Within LAK, antiperovskite La$_{3}$AlN (after r2SCAN structural relaxation) (remark: without dispersion, so weakly bound layers or chains may lie too far apart) is found to have a ballistic-limit conductance per cross-sectional area, current crossing the (001) plane of 0.285 ×10¹⁵ S/m², a ballistic-limit conductance per cross-sectional area, current crossing the (110) plane of 0.297 ×10¹⁵ S/m² and a ballistic-limit conductance per cross-sectional area, current crossing the (111) plane of 0.305 ×10¹⁵ S/m².

Ni5Al3 in Cmmm (r2SCAN structure, axes c < a < b) was studied in GGA-PBEsol, where its ballistic-limit conductance per cross-sectional area, current crossing the (111) plane equals 0.628 ×10¹⁵ S/m².

Ru$_{5}$Si$_{3}$ in Pbam (DFT-r2SCAN optimised structure, c$_{0}$ < a$_{0}$ < b$_{0}$) was studied in LAK, where its ballistic-limit conductance per cross-sectional area, current crossing the (001) plane equals 0.604 ×10¹⁵ S/m², its ballistic-limit conductance per cross-sectional area, current crossing the (100) plane equals 0.390 ×10¹⁵ S/m², its ballistic-limit conductance per cross-sectional area, current crossing the (010) plane equals 0.354 ×10¹⁵ S/m², its ballistic-limit conductance per cross-sectional area, current crossing the (110) plane equals 0.379 ×10¹⁵ S/m², its ballistic-limit conductance per cross-sectional area, current crossing the (101) plane equals 0.559 ×10¹⁵ S/m² and its ballistic-limit conductance per cross-sectional area, current crossing the (011) plane equals 0.582 ×10¹⁵ S/m².

Within r2SCAN + spin-orbit coupling, Zr$_{5}$RuSb$_{3}$ in P6$_{3}$/mcm (after r2SCAN structural relaxation) is found to have a ballistic-limit conductance per cross-sectional area, current crossing the (0001) plane of 0.451 ×10¹⁵ S/m², a ballistic-limit conductance per cross-sectional area, current crossing the (10$\bar{1}$0) plane of 0.295 ×10¹⁵ S/m², a ballistic-limit conductance per cross-sectional area, current crossing the (11$\bar{2}$0) plane of 0.297 ×10¹⁵ S/m² and a ballistic-limit conductance per cross-sectional area, current crossing the (10$\bar{1}$1) plane of 0.408 ×10¹⁵ S/m².

Al$_{2}$NiSc in Cmcm was studied in RPBE (remark: not checked against measurements), where its ballistic-limit conductance per cross-sectional area, current crossing the (001) plane equals 0.346 ×10¹⁵ S/m², its ballistic-limit conductance per cross-sectional area, current crossing the (100) plane equals 0.542 ×10¹⁵ S/m², its ballistic-limit conductance per cross-sectional area, current crossing the (010) plane equals 0.402 ×10¹⁵ S/m², its ballistic-limit conductance per cross-sectional area, current crossing the (110) plane equals 0.544 ×10¹⁵ S/m², its ballistic-limit conductance per cross-sectional area, current crossing the (101) plane equals 0.497 ×10¹⁵ S/m² and its ballistic-limit conductance per cross-sectional area, current crossing the (011) plane equals 0.396 ×10¹⁵ S/m².

alpha-aluminum was studied in GGA-PBEsol (remark: not checked against measurements), where its ballistic-limit conductance per cross-sectional area, current crossing the (001) plane equals 1.54 ×10¹⁵ S/m², its ballistic-limit conductance per cross-sectional area, current crossing the (110) plane equals 1.45 ×10¹⁵ S/m², its ballistic-limit conductance per cross-sectional area, current crossing the (111) plane equals 1.47 ×10¹⁵ S/m² and its orientation-averaged ballistic conductance per unit area equals 1.49 ×10¹⁵ S/m².

B20 AuBe (after r2SCAN structural relaxation) was studied in GGA-PBEsol, where its ballistic-limit conductance per cross-sectional area, current crossing the (001) plane equals 0.537 ×10¹⁵ S/m², its ballistic-limit conductance per cross-sectional area, current crossing the (110) plane equals 0.537 ×10¹⁵ S/m² and its ballistic-limit conductance per cross-sectional area, current crossing the (111) plane equals 0.548 ×10¹⁵ S/m².

Within GGA-PBEsol, SrCdGe in Pnma (DFT-r2SCAN optimised structure, b$_{0}$ < a$_{0}$ < c$_{0}$) is found to have a ballistic-limit conductance per cross-sectional area, current crossing the (001) plane of 0.106 ×10¹⁵ S/m², a ballistic-limit conductance per cross-sectional area, current crossing the (100) plane of 0.0663 ×10¹⁵ S/m², a ballistic-limit conductance per cross-sectional area, current crossing the (010) plane of 0.0954 ×10¹⁵ S/m², a ballistic-limit conductance per cross-sectional area, current crossing the (110) plane of 0.0908 ×10¹⁵ S/m², a ballistic-limit conductance per cross-sectional area, current crossing the (101) plane of 0.0943 ×10¹⁵ S/m² and a ballistic-limit conductance per cross-sectional area, current crossing the (011) plane of 0.0996 ×10¹⁵ S/m².